First-principles data

Crystal & Symmetry & Case & Functional & Remark & Result \\
\hline
alpha-alumina & - & Fe at an interstitial site (Fe$_\text{i}$), energetically preferred configuration in each charge state & HSE06 & the supercell may bias an open shell's anisotropy; not checked against measurements & lowest principal value of the elastic dipole tensor for q = +3, E$_F$ = E$_{VBM}$ (positive = expansive) 7.1 eV; intermediate principal value of the force dipole tensor (elastic dipole, positive for dilation of the crystal) in the +3 charge state, E$_F$ at the valence band top 7.1 eV; elastic dipole tensor, max. principal value (q = +3, E$_F$ at VBM, > 0 for expansion) 47.0 eV \\
m-zirconia & - & Zr-site Al paired with Zr-site Ta (Al$_\text{Zr}$–Ta$_\text{Zr}$), energetically preferred configuration in each charge state & HSE06 & the supercell may bias an open shell's anisotropy; not checked against measurements & lowest principal value of the elastic dipole tensor for q = -1, E$_F$ = E$_{VBM}$ (positive = expansive) -22.1 eV; intermediate principal value of the force dipole tensor (elastic dipole, positive for dilation of the crystal) in the -1 charge state, E$_F$ at the valence band top -7.4 eV; elastic dipole tensor, max. principal value (q = -1, E$_F$ at VBM, > 0 for expansion) -4.7 eV \\
ferroelectric orthorhombic hafnium oxide & - & O-site F paired with Hf-site Sc (F$_\text{O}$–Sc$_\text{Hf}$), energetically preferred configuration in each charge state & HSE06 & not checked against measurements & lowest principal value of the elastic dipole tensor for q = -2, E$_F$ = E$_{VBM}$ (positive = expansive) -0.1 eV; intermediate principal value of the force dipole tensor (elastic dipole, positive for dilation of the crystal) in the -2 charge state, E$_F$ at the valence band top 4.7 eV; elastic dipole tensor, max. principal value (q = -2, E$_F$ at VBM, > 0 for expansion) 17.5 eV \\
4H-silicon carbide & P6$_3$mc & Si-site Be paired with Si-site P (Be$_\text{Si}$–P$_\text{Si}$), energetically preferred configuration in each charge state & DD-r²SCAN & not checked against measurements & lowest principal value of the elastic dipole tensor for q = -1, E$_F$ = E$_{VBM}$ (positive = expansive) -7.0 eV; intermediate principal value of the force dipole tensor (elastic dipole, positive for dilation of the crystal) in the -1 charge state, E$_F$ at the valence band top -6.3 eV; elastic dipole tensor, max. principal value (q = -1, E$_F$ at VBM, > 0 for expansion) -2.0 eV \\
wurtzite aluminum nitride & - & Al-site Ca paired with Al-site Ge (Ca$_\text{Al}$–Ge$_\text{Al}$), energetically preferred configuration in each charge state & HSE06 & the pair may not be bound; not checked against measurements & lowest principal value of the elastic dipole tensor for q = -2, E$_F$ = E$_{VBM}$ (positive = expansive) 21.4 eV; intermediate principal value of the force dipole tensor (elastic dipole, positive for dilation of the crystal) in the -2 charge state, E$_F$ at the valence band top 32.9 eV; elastic dipole tensor, max. principal value (q = -2, E$_F$ at VBM, > 0 for expansion) 34.3 eV \\
wurtzite gallium nitride & - & Ga-site Mn paired with Li at an interstitial site (Mn$_\text{Ga}$–Li$_\text{i}$), energetically preferred configuration in each charge state & r2SCAN & not checked against measurements & lowest principal value of the elastic dipole tensor for q = +1, E$_F$ = E$_{VBM}$ (positive = expansive) 4.5 eV; intermediate principal value of the force dipole tensor (elastic dipole, positive for dilation of the crystal) in the +1 charge state, E$_F$ at the valence band top 7.1 eV; elastic dipole tensor, max. principal value (q = +1, E$_F$ at VBM, > 0 for expansion) 11.9 eV \\
cubic gallium arsenide & - & Ga-on-As antisite paired with As-site S (Ga$_\text{As}$–S$_\text{As}$), energetically preferred configuration in each charge state & r2SCAN & - & lowest eigenvalue of the elastic dipole tensor in charge state 0 (positive for lattice expansion) -3.4 eV; intermediate eigenvalue of the elastic dipole tensor in charge state 0 (positive for lattice expansion) 2.3 eV; largest principal value of the elastic dipole tensor in charge state 0 (positive for lattice expansion) 2.9 eV \\
HfSiO$_4$ (hafnium silicate) & I4$_1$/amd & Si-site P paired with a Si-on-Hf antisite (P$_\text{Si}$–Si$_\text{Hf}$), energetically preferred configuration in each charge state & DD-r²SCAN & not checked against measurements & lowest principal value of the elastic dipole tensor for q = +1, E$_F$ = E$_{VBM}$ (positive = expansive) -26.0 eV; intermediate principal value of the force dipole tensor (elastic dipole, positive for dilation of the crystal) in the +1 charge state, E$_F$ at the valence band top -20.5 eV; elastic dipole tensor, max. principal value (q = +1, E$_F$ at VBM, > 0 for expansion) -4.6 eV \\
rhombohedral LaAlO3 & R-3c & Hf on Al's site next to a vacancy of O, in its lowest form at each charge & r2SCAN & rough, as the host's stress is far from linear; the supercell may bias an open shell's anisotropy; not checked against measurements & lowest principal value of the elastic dipole tensor for q = -1, E$_F$ = E$_{VBM}$ (positive = expansive) 13.0 eV; intermediate principal value of the force dipole tensor (elastic dipole, positive for dilation of the crystal) in the -1 charge state, E$_F$ at the valence band top 16.9 eV; elastic dipole tensor, max. principal value (q = -1, E$_F$ at VBM, > 0 for expansion) 19.1 eV \\
ordered Hf$_{0.5}$Zr$_{0.5}$O$_2$ & Pc & O-site N paired with Hf-site Ta (N$_\text{O}$–Ta$_\text{Hf}$), ordered alloy, ground-state structure in each charge state & DD-r²SCAN & not checked against measurements & lowest principal value of the elastic dipole tensor for q = -2, E$_F$ = E$_{VBM}$ (positive = expansive) 0.7 eV; intermediate principal value of the force dipole tensor (elastic dipole, positive for dilation of the crystal) in the -2 charge state, E$_F$ at the valence band top 8.4 eV; elastic dipole tensor, max. principal value (q = -2, E$_F$ at VBM, > 0 for expansion) 14.3 eV \\
quartz (silica) & P3$_2$21 & Si-site C paired with O-site N (C$_\text{Si}$–N$_\text{O}$), energetically preferred configuration in each charge state & r2SCAN & not checked against measurements & lowest principal value of the elastic dipole tensor for q = -1, E$_F$ = E$_{VBM}$ (positive = expansive) -7.8 eV; intermediate principal value of the force dipole tensor (elastic dipole, positive for dilation of the crystal) in the -1 charge state, E$_F$ at the valence band top -5.3 eV; elastic dipole tensor, max. principal value (q = -1, E$_F$ at VBM, > 0 for expansion) -2.6 eV \\
C-type yttrium oxide & - & Y-site Zr paired with a native O interstitial (Zr$_\text{Y}$–O$_\text{i}$), energetically preferred configuration in each charge state & HSE06 & the supercell may bias an open shell's anisotropy; unreliable, as a carrier is only weakly bound; not checked against measurements & lowest principal value of the elastic dipole tensor for q = -2, E$_F$ = E$_{VBM}$ (positive = expansive) 1.6 eV; intermediate principal value of the force dipole tensor (elastic dipole, positive for dilation of the crystal) in the -2 charge state, E$_F$ at the valence band top 4.0 eV; elastic dipole tensor, max. principal value (q = -2, E$_F$ at VBM, > 0 for expansion) 7.6 eV \\
rock-salt zirconium nitride & Fm$\bar{3}$m & Zr-site S (S$_\text{Zr}$) & PBEsol & not checked against measurements & lowest principal elastic dipole moment (positive sign: defect expands the lattice) 8.9 eV; intermediate principal elastic dipole component (sign convention: positive = expansive) 8.9 eV; maximum eigenvalue of the elastic dipole tensor P$_{ij}$ (positive = expansive) 10.2 eV \\
wurtzite zinc oxide & - & Zn-site Rh (Rh$_\text{Zn}$), energetically preferred configuration in each charge state & HSE06 & not checked against measurements & lowest principal value of the elastic dipole tensor for q = +1, E$_F$ = E$_{VBM}$ (positive = expansive) 3.2 eV; intermediate principal value of the force dipole tensor (elastic dipole, positive for dilation of the crystal) in the +1 charge state, E$_F$ at the valence band top 9.9 eV; elastic dipole tensor, max. principal value (q = +1, E$_F$ at VBM, > 0 for expansion) 9.9 eV \\
anatase titanium dioxide & I4$_1$/amd & Hf at an interstitial site (Hf$_\text{i}$), most stable configuration on the diffusion path & r2SCAN & not checked against measurements & lowest principal value of the elastic dipole tensor for q = +4, E$_F$ = E$_{VBM}$ (positive = expansive) 26.1 eV; intermediate principal value of the force dipole tensor (elastic dipole, positive for dilation of the crystal) in the +4 charge state, E$_F$ at the valence band top 36.3 eV; elastic dipole tensor, max. principal value (q = +4, E$_F$ at VBM, > 0 for expansion) 38.4 eV \\
germanium-I & - & N substitutional paired with a Si substitutional (N$_\text{Ge}$–Si$_\text{Ge}$), energetically preferred configuration in each charge state & r2SCAN & - & lowest eigenvalue of the elastic dipole tensor in charge state 0 (positive for lattice expansion) -15.1 eV; intermediate eigenvalue of the elastic dipole tensor in charge state 0 (positive for lattice expansion) -14.4 eV; largest principal value of the elastic dipole tensor in charge state 0 (positive for lattice expansion) 0.1 eV \\
zinc-blende indium phosphide & F$\bar{4}$3m & In-site Be paired with P-site O (Be$_\text{In}$–O$_\text{P}$), energetically preferred configuration in each charge state & HSE06 & - & lowest principal value of the elastic dipole tensor for q = +2, E$_F$ = E$_{VBM}$ (positive = expansive) 4.3 eV; intermediate principal value of the force dipole tensor (elastic dipole, positive for dilation of the crystal) in the +2 charge state, E$_F$ at the valence band top 6.5 eV; elastic dipole tensor, max. principal value (q = +2, E$_F$ at VBM, > 0 for expansion) 10.8 eV \\
quartz-type germanium dioxide & - & O-site N paired with Ge-site Y (N$_\text{O}$–Y$_\text{Ge}$), energetically preferred configuration in each charge state & HSE06 & the pair may not be bound; the supercell may bias an open shell's anisotropy; not checked against measurements & lowest principal value of the elastic dipole tensor for q = -1, E$_F$ = E$_{VBM}$ (positive = expansive) 2.5 eV; intermediate principal value of the force dipole tensor (elastic dipole, positive for dilation of the crystal) in the -1 charge state, E$_F$ at the valence band top 6.1 eV; elastic dipole tensor, max. principal value (q = -1, E$_F$ at VBM, > 0 for expansion) 11.0 eV \\